First-principles data

We ran rev-vdW-DF2 on the reaction Rh(acac)(cod)(g) + 21/2 O3(g) → Rh(s) + 11 CO2(g) + 2 CO(g) + 19/2 H2O(g) (acac: acetylacetonate, cod: 1,5-cyclooctadiene) (remark: this method missed its lab check, putting depositions too far uphill) and found that its electronic reaction energy is -76.40 eV, its reaction free energy with each gas at 1 bar (200 °C) is -83.95 eV, its reaction free energy with each gas at 1 bar (300 °C) is -85.57 eV and its reaction free energy with each gas at 1 bar (400 °C) is -87.16 eV. We ran r2SCAN on HSE06 geometries on the Li–S complex (Li_Ga–S_O) in monoclinic Ga₂O₃ (charge +1, spin 1/2, on the Ga site with 4 O at a mean 1.84 Å and the O site with 3 Ga at a mean 1.91 Å, about C1 symmetry, nucleus: O with 3 Ga at 1.84 to 1.90 Å, 3.22 Å from the atom with the most spin) (remark: this charge is never the stable one; in a test radical the isotropic part was over 25% off the all-electron value) and found that its isotropic ¹⁷O hyperfine coupling a is -10.1 MHz and its axial ¹⁷O hyperfine coupling b (A∥ = a + 2b) is -3.68 MHz.